DFT results

Crystal, Space group, Method, n-type DOS effective mass [m0], Electron effective density of states (Nc) at 300 K [per cm³], Energy separation to the next conduction band [eV], m_h [m0], Hole density-of-states effective mass [m0], N_V (300 K) [per cm³]
C18H28N2O9, C2, r2SCAN+rVV10, 7.7, 5.4e+20, 0.14, 8.1, 5.7, 3.4e+20
In2SnS4, "Pnma, No. 62", r2SCAN meta-GGA, 0.50, 8.9e+18, 0.17, 1.0, 0.94, 2.3e+19
LiBSe2, "I-42d, No. 122", r2SCAN meta-GGA, 0.42, 6.9e+18, 1.83, 0.44, 0.43, 7.1e+18
C8H10N4O4S, "P-1, No. 2", r2SCAN+rVV10, 5.0, 2.8e+20, 0.02, 9.0, 7.0, 4.7e+20